DFT results

Formula & Case & Theory & Remark & Result \\
\hline
chlorinated α-Al₂O₃(0001), 5.1 Cl (terminal) and 5.1 OH (bridging) per square nanometre & reaction O-H* + TiCl4 → O-TiCl3* + HCl (first ligand exchange), 1.37 nm² cell & r2SCAN+rVV10 & - & change in the cell's outward dipole (after the step, with any gaseous product gone, from the surface before the step) 0.27 e Å \\
H-terminated Ge(111) (one H per surface Ge atom) & etch step (*Ge)SiI3 + HCl(g) → *GeH + SiI3Cl(g) (HCl breaking the last Si-Ge back bond), 1.25 nm² cell & r2SCAN+rVV10 & - & change in the cell's outward dipole (at the transition state, from the surface before the step) -0.17 e Å; Hirshfeld charge of the reacting Ge atom (at the transition state) 0.09 e; Hirshfeld charge of the reacting Si atom (at the transition state) 0.19 e; Hirshfeld charge of the reacting Cl atom (at the transition state) -0.21 e; Hirshfeld charge of the reacting H atom (at the transition state) -0.04 e; change in the cell's outward dipole (after the step, with any gaseous product gone, from the surface before the step) 0.15 e Å \\
β-Si3N4(0001) with 6.0 NH2 and 6.0 NH per nm² & reaction N-AlMe(OiPr)* + N2H4 → N-Al(OiPr)(NHNH2)* + CH4 (co-reactant's ligand exchange; following N-H* + AlMe2(OiPr) → N-AlMe(OiPr)* + CH4; the grafted Al is bonded to one N and two NH2 of the surface), 1.50 nm² cell & r2SCAN+rVV10 & - & change in the cell's outward dipole (after the step, with any gaseous product gone, from the surface before the step) 0.26 e Å \\
amorphous Si₂N₂O with surface concentrations [NH₂] = 1.7 nm⁻², [OH] = 3.4 nm⁻² and [NH] = 3.4 nm⁻² & etch step (*N)(*O)2Si(NH2) + H2O(g) → (*O)2Si(NH2)(OH) + *NH (H2O breaking the Si-N back bond), at the Si that starts bonded to O at 1.63, O at 1.64, N at 1.71 and N at 1.72 Å, whose 1.72 Å bond breaks, 1.18 nm² cell & r2SCAN+rVV10 & its edge-sharing tetrahedra may be unusually reactive; one patch of a glass that a learned potential made; one site of one small amorphous model; the surface is metastable, as it has a lower form & change in the cell's outward dipole (with the products adsorbed, from the surface before the step) 0.29 e Å \\
amorphous SiO₂ with a surface OH density of 4.1 nm⁻² & etch step (*O)3SiF + PF5(g) → (*O)2SiF2 + *OPF4 (PF5 breaking the Si-O back bond), at the Si that starts bonded to F at 1.58, O at 1.60, O at 1.61 and O at 1.63 Å, whose 1.60 Å bond breaks, 1.45 nm² cell & r2SCAN+rVV10 & one patch of a glass that a learned potential made; one site of one small amorphous model; the reference surface relaxed to a lower form; the surface is metastable, as it has a lower form & change in the cell's outward dipole (with the products adsorbed, from the surface before the step) 0.23 e Å \\
(2×1) Si₀.₅Ge₀.₅(100) with one fluorine atom chemisorbed on each atom of the surface dimers & etch step F2(g) → F (on a further Ge and a further Si) + F (on the site's neighbour Si), with the surface's Ge-Si parted (the first reaction of F2 near the Ge-Si back bond of (*Ge)(*Si)(*SiF)GeF), at a site with one Ge that starts bonded to F at 1.75, Si at 2.40, Si at 2.47 and Ge at 2.44 Å, 1.22 nm² cell & r2SCAN+rVV10 & one random arrangement of the alloy & change in the cell's outward dipole (with the products adsorbed, from the surface before the step) -0.01 e Å \\
Si(100)(2×1) with two Cl atoms per dimer (one on each Si) & etch step (*Si)2(*SiCl)SiCl → the surface without it + SiCl2(g) (SiCl2 leaving, with its neighbour's Cl; doped with As; As in place of a subsurface Si, two bonds from the site), 1.18 nm² cell & r2SCAN+rVV10 & for the first to leave a perfect terrace; for very heavy doping, and the dopant's effect is uncertain by about 0.1 eV & change in the cell's outward dipole (after the step, with any gaseous product gone, from the surface before the step) -0.06 e Å \\
bare GaN(10-10) & reaction Si2Cl6 → SiCl3* + SiCl3* (dissociative adsorption; SiCl3 = trichlorosilyl), 0.99 nm² cell & r2SCAN+rVV10 & - & change in the cell's outward dipole (after the step, with any gaseous product gone, from the surface before the step) -0.07 e Å \\
adsorbate-free GaP(110) & reaction AsH2C(CH3)3(g) → AsHC(CH3)3* + H* (dissociative adsorption; AsHC(CH3)3 goes to the Ga atom and H to the P atom) at two bonded surface atoms (bare Ga and bare P), 1.25 nm² cell & r2SCAN+rVV10 & - & change in the cell's outward dipole (at the transition state, from the surface before the step) 0.46 e Å; change in the cell's outward dipole (with the products adsorbed, from the surface before the step) 0.18 e Å \\
pristine GaAs(110) & etch step (*As)2(*AsH)GaCl → the surface without it + GaCl(g) (GaCl leaving; once the site has reacted with 1 HCl), 1.35 nm² cell & r2SCAN+rVV10 & - & change in the cell's outward dipole (after the step, with any gaseous product gone, from the surface before the step) 0.22 e Å \\
otherwise bare AlAs(110) surface & reaction Cl* + H* → HCl(g) (recombinative desorption) at two bonded surface atoms (Al-Cl and As-H), 1.36 nm² cell & r2SCAN+rVV10 & - & change in the cell's outward dipole (at the transition state, from the surface before the step) 0.17 e Å; change in the cell's outward dipole (after the step, with any gaseous product gone, from the surface before the step) 0.15 e Å \\